First-principles data

Experimentally, IrSi (Pnma) has a formation enthalpy of -128 kJ/mol (298 K). MnP-type IrSi (Pnma) was studied in r2SCAN, where its energy of formation equals -0.74 eV/atom.
When NiCr2O4 (Fd-3m) is measured, the formation enthalpy is -1375.7 kJ/mol (cubic, 298 K). Within PBE+U, cubic NiCr₂O₄ is found to have an energy of formation of -2.02 eV/atom.
Experiment gives BeH2 (phase not stated) a formation enthalpy of -4.6 kcal/mol, or -0.0665 eV/atom (298.15 K). Within PBE+D3, alpha-BeH₂ is found to have an energy of formation of -0.03 eV/atom.
As measured, Na2Ti3O7 (P21/m) has a formation enthalpy of -3489.5 kJ/mol, or -3.0138 eV/atom (298 K). Na₂Ti₃O₇ (P2₁/m) was studied in HSEsol, where its energy of formation equals -2.96 eV/atom.